Calculated properties

According to hybrid DFT (HSE06), the Li_Al-Zn_Al complex in AlN (charge 0, spin 3/2, about Cs symmetry, nucleus: N with 3 Al at 1.86 to 1.87 Å and 1 Li at 2.02 Å, 3.29 Å from the atom with the most spin) has a ¹⁴N isotropic hyperfine coupling constant of 5.21 MHz, a nitrogen-14 anisotropic hyperfine parameter (A∥ − a)/2 of 2.27 MHz, an e²Qq/h (¹⁴N) of 0.69 MHz, an asymmetry of the EFG tensor of 0.02, a ∫(ρ↑ − ρ↓) dV over the atom's Voronoi cell of 0.180 electrons and a l = 0 projected spin population in the atom's PAW sphere of 0.008 electrons.